Computed values

Q: What does RPBE//rev-vdW-DF2 give for the reaction N2H4* → 2 NH2* on Mo(110) precovered with 6.2 Br per nm² (1.12 nm² cell) (remark: any barrier to entering the layer is left out)?
A: The transition-state energy relative to the gas-phase reactant is 0.08 eV.

Q: What does ωB97M-V//ωB97X-D3(BJ) give for gaseous IrMeF (name: fluoro(methyl)iridium) (remark: a ground state's spin is unsure)?
A: The electronic energy of the quartet relative to the doublet is 0.10 eV.

Task: estimate the LC-ωPBE-D3(BJ)/SMD//B3LYP-D4 with no outer waters result for the aqueous conversion of [NbO(OH)3(H2O)2] (distorted octahedral, singlet) to [NbO(OH)3] (tetrahedral, singlet) (liquid water as the balancing species) (remark: not checked against measurements).
Answer: standard-state Gibbs free energy change (25 °C) -9.0 kJ/mol

Task: estimate the scalar-relativistic Hartree-Fock result for an isolated K⁰–Os⁰ atom pair (lowest state found, head-on (180° c.m. scattering), c.m. energies) (remark: not checked against measurements; lacks spin-orbit coupling, which matters here).
Answer: minimum interatomic separation R_min in a collision at 3 eV 2.117 Å, minimum interatomic separation R_min in a collision at 10 eV 1.704 Å, minimum interatomic separation R_min in a collision at 30 eV 1.395 Å and minimum interatomic separation R_min in a collision at 100 eV 1.090 Å